DFT results

CsHBr$_2$ (I4/mcm, tetragonal) by DFT-HSE06 -> calculated energy band gap 5.66 eV
EuC$_2$ (C2/c, monoclinic) by r²SCAN+SOC -> calculated energy band gap 0.00 eV
La$_2$CoPtO$_6$ (P2$_1$/c, monoclinic), NSP calculation by DFT-r2SCAN -> calculated energy band gap 0.00 eV
Zr$_2$SOH$_2$Br$_2$ (Pm, monoclinic) by HSE06+D3 -> calculated energy band gap 3.31 eV
Ti3Sn (Cmcm), at 4 GPa by DFT-HSE06 -> calculated energy band gap 0.00 eV
LuAg$_7$O$_{12}$ (Im-3, cubic) by WC -> calculated energy band gap 0.00 eV
ordered Sn$_{0.1875}$Ge$_{0.75}$Si$_{0.0625}$ (R3m, rhombohedral), biaxially strained by -0.8% in the (0001) plane by DFT-r2SCAN -> calculated energy band gap 0.00 eV
Ti$_3$NbAl$_2$N$_2$ (P3m1, trigonal) by AM05 -> calculated energy band gap 0.00 eV
MgSnC$_2$N$_4$ (R-3m, rhombohedral) by DD-r²SCANH -> calculated energy band gap 3.15 eV
RbScGaF$_7$ (Amm2, orthorhombic), +2.4% [001] uniaxial strain by DFT-HSE06 -> calculated energy band gap 7.05 eV
Hf$_2$CAs (P6$_3$/mmc, hexagonal), biaxially strained by +2% in the (0001) plane by DFT-r2SCAN -> calculated energy band gap 0.00 eV
BaMn$_3$O$_4$ (Cmmm, orthorhombic), at the lattice parameters of BaCu$_3$O$_4$ by EV93 -> calculated energy band gap 0.00 eV